{"formula": "Ge7C", "sg": "Pm", "xc": "DFT-LDA", "density of states within about 0.2 eV of the Fermi level [states/eV per atom]": 0.086, "shear modulus (Hill average) [GPa]": 59.77, "Young's modulus (Hill average) [GPa]": 145.8, "Poisson's ratio (Hill average)": 0.219, "Vickers hardness (empirical estimate) [GPa]": 9.025, "longitudinal speed of sound in a polycrystal [km/s]": 5.389}
{"formula": "AlBP2", "sg": "P-4m2", "case": "-0.5% uniaxial strain along [110]", "xc": "PBEsol+D3(BJ)", "energy relative to the unstrained cell [meV/atom]": 0.155, "uniaxial stress, positive in tension [GPa]": -0.610}
{"formula": "SrMg2P2O8", "sg": "R-3", "xc": "r2SCAN meta-GGA", "lowest optical phonon at the zone centre (negative if imaginary) [cm⁻¹]": 84.89, "mean electronic relative permittivity": 2.734, "long-wavelength refractive index (mean over directions)": 1.653, "birefringence (extraordinary less ordinary index)": -0.002}
{"formula": "barium indate (Ba2In2O5)", "sg": "P4/mmm", "xc": "r2SCAN meta-GGA", "density [g/cm³]": 6.529, "mean distance to the nearest neighbour [Å]": 2.274, "lattice constant a [Å]": 4.217, "lattice constant c [Å]": 8.357, "mean distance from the In site to its 5 nearest neighbours [Å]": 2.118}
{"formula": "SrCaMgTeO6", "sg": "Cm", "xc": "HSEsol+SOC", "volume [Å³/atom]": 12}
{"formula": "NiAl4Ga", "sg": "P4/mmm", "case": "in the NiAl4Si lattice", "xc": "HSE06 hybrid DFT", "density of states within about 0.2 eV of the Fermi level [states/eV per atom]": 0.227}
{"formula": "Mg5HgO6", "sg": "C2/m", "xc": "PBEsol+D3(BJ)", "volume [Å³/atom]": 10}
{"formula": "NbW2S4", "sg": "C2/m", "xc": "WC", "remark": "doubtful: it includes the strain energy of another functional's geometry", "formation energy [eV/atom]": -0.8}
{"formula": "In3AlP3Sb", "sg": "R3m", "xc": "MACE-MPA-0 (machine-learned potential)", "volume [Å³/atom]": 27}
{"formula": "CdMg2Te3", "sg": "Imm2", "xc": "DFT (PBEsol)", "static dielectric constant": 9}
{"formula": "VRh", "sg": "Cmmm", "xc": "RPA@r2SCAN", "remark": "doubtful: it includes the strain energy of another functional's geometry", "formation energy [eV/atom]": -0.4}
{"formula": "Ti2BTe", "sg": "R-3m", "case": "in the Hf2BTe lattice", "xc": "HSE06 hybrid DFT", "remark": "without LO-TO splitting", "highest zone-center phonon frequency [cm-1]": 462}
{"formula": "Nb2WMo2", "sg": "I4/mmm", "xc": "PET-OMat-S (machine-learned potential)", "formation energy [eV/atom]": -0.1}
{"formula": "KRbMg3GeP4", "sg": "P2", "xc": "r2SCAN meta-GGA", "remark": "without LO-TO splitting", "highest zone-center phonon frequency [cm-1]": 381}
{"formula": "CsBaSbBr6", "sg": "P312", "xc": "PET-OMAD-S (machine-learned potential)", "formation energy [eV/atom]": -1.5}
{"formula": "NaSe2F2", "sg": "C2/m", "xc": "DFT (PBEsol)", "density of states within about 0.2 eV of the Fermi level [states/eV per atom]": 0.085, "shear modulus (Hill average) [GPa]": 12.91, "Young's modulus (Hill average) [GPa]": 33.01, "Poisson's ratio (Hill average)": 0.279, "longitudinal speed of sound in a polycrystal [km/s]": 3.255, "transverse speed of sound in a polycrystal [km/s]": 1.803}